Computed values

formula; system; theory; ⟨d(Mg–N)⟩ over 3 N neighbors of the defect Mg [Å]; total spin magnetic moment [μ_B]
beta-Si3N4; Mg–vacancy defect pair (Mg(Si)–Vac(N)), q = +1, point group Cs; r²SCAN; 1.911; 0